Simulation summary

DFT-HSE06 predicts that O_i near the Al2O3/GaN(0001) interface (3.8 Å into a-Al2O3 from interface 1, Ga-face GaN(0001)/a-Al2O3, bonded to 2 Al + 1 O for q = 0, to 3 Al for q = -2) (remark: one site in one model) has a net spin magnetic moment in charge state -2 of 0.00 Bohr magnetons, a d(O–Al), shortest bond of the O atom, q = -2 of 1.726 Å and an IAO charge of the O atom, charge state -2 of -0.94 e.

DFT-HSE06 gives interstitial Si near the interface of HfO2/SiO2 on Si(001) (2.2 Å into the amorphous SiO2 from interface 2, the first interface of SiO2 with HfO2, bonded to 4 O at charge +2, bonded to 2 O at charge 0) (remark: one site in one model; the defect moves or rebonds away from this site; its depth differs with its charge) a net spin magnetic moment in charge state +2 of 0.00 Bohr magnetons, a d(Si–O), shortest bond of the Si atom, q = +2 of 1.583 Å and an IAO charge of the Si atom, charge state +2 of 1.76 e.

DFT-HSE06 gives a near-interface Ga dangling bond (three N neighbours) with an extra S, Si3N4 on polar-face GaN (d = 0.6 Å into GaN, interface 1: Ga-polar GaN(0001)/Si3N4) (remark: one site in one model; the passivant also bonds to other atoms) a net spin magnetic moment in charge state 0 of 1 Bohr magnetons, a d(S–Ga), shortest bond of the S atom, q = 0 of 2.197 Å, an IAO charge of the S atom, charge state 0 of -0.08 e and a largest Hirshfeld atomic magnetic moment, on S, in charge state 0 of 0.57 Bohr magnetons.

DFT-HSE06 predicts that an Al vacancy near the SiO2/Al0.25Ga0.75N interface, polar faces of Al0.25Ga0.75N (5.8 Å from interface 1 toward the Al0.25Ga0.75N bulk, metal-polar (0001) Al0.25Ga0.75N/SiO2 boundary, bonds to 4 N) (remark: one site in one model) has a net spin magnetic moment in charge state -3 of 0.00 Bohr magnetons and a closest N–N distance across the vacancy at charge -3 of 3.49 Å.

HSE06+D3(BJ) predicts that a Se vacancy with added H near the interface of amorphous Al2O3 on monolayer WSe2 (1.6 Å into the monolayer WSe2 from interface 1) (remark: one site in one model) has a net spin magnetic moment in charge state -1 of 0.00 Bohr magnetons, a d(H–W), shortest bond of the H atom, q = -1 of 1.784 Å and an IAO charge of the H atom, charge state -1 of -0.18 e.

DFT-HSE06 predicts that an O vacancy with added 2 F near the interface of amorphous HfO2 on amorphous Al2O3 (0.1 Å into the amorphous Al2O3 from interface 1) (remark: one site in one model; its depth differs with its charge) has a net spin magnetic moment in charge state +1 of 1 Bohr magnetons and a largest Hirshfeld atomic magnetic moment, on O, in charge state +1 of 0.73 Bohr magnetons.

DFT-HSE06 gives C interstitial (C_i) near the interface, nitrided SiO2 on 4H-SiC polar faces (5.6 Å into the amorphous SiO2 from interface 2, the C face, (000-1), of 4H-SiC against nitrided SiO2, bonded to 2 O + 1 Si at charge +2, bonded to 1 O + 2 Si at charge -2) (remark: one site in one model; its rebonding leaves an atom further out short of a bond; involves a charge that breaks a bond of the interface's own) a net spin magnetic moment in charge state -2 of 0.00 Bohr magnetons, a d(C–O), shortest bond of the C atom, q = -2 of 1.224 Å and an IAO charge of the C atom, charge state -2 of -0.18 e.

HSE06+D3(BJ) gives a Mo vacancy near the interface of amorphous HfO2 on monolayer MoS2 (3.0 Å into the monolayer MoS2 from interface 1, at a site bonded to 6 S) (remark: one site in one model) a net spin magnetic moment in charge state +2 of 0.00 Bohr magnetons and a closest S–S distance across the vacancy at charge +2 of 2.08 Å.

DFT-HSE06 predicts that an As-vacancy defect near the interface of pseudomorphically strained Al0.25Ga0.75As on GaAs(001) (z = 7.8 Å into Al0.25Ga0.75As, with z = 0 at interface 2, site surrounded by 1 Al and 3 Ga nearest neighbours) (remark: one site in one model) has a net spin magnetic moment in charge state +3 of 0.00 Bohr magnetons and a minimum Al-Ga distance across the vacancy (q = +3) of 4.88 Å.

DFT-HSE06 predicts that a Si vacancy near the Si4O5N2/Si(001) interface (2.1 Å into the Si from interface 1, Si coordination 4) (remark: one site in one model) has a net spin magnetic moment in charge state -1 of 1 Bohr magnetons, a closest Si–Si distance across the vacancy at charge -1 of 2.64 Å and a largest Hirshfeld atomic magnetic moment, on Si, in charge state -1 of 0.53 Bohr magnetons.

DFT-HSE06 gives O-vacancy defect near the interface between Si2N2O and Si(001) (0.3 Å from interface 1 in a-Si2N2O, coordinated by 2 Si) (remark: one site in one model) a net spin magnetic moment in charge state 0 of 0.00 Bohr magnetons and a closest Si–Si distance across the vacancy at charge 0 of 2.88 Å.

DFT-HSE06 predicts that a Ge dangling bond (backed by two Si and one Ge) with N in place of the Ge near the interface of SiO2 on relaxed Si0.5Ge0.5(001) (located in Si0.5Ge0.5, interface 2 at a distance of 0.5 Å) (remark: one site in one model) has a net spin magnetic moment in charge state 0 of 0.00 Bohr magnetons, a d(N–Si), shortest bond of the N atom, q = 0 of 1.741 Å and an IAO charge of the N atom, charge state 0 of -0.97 e.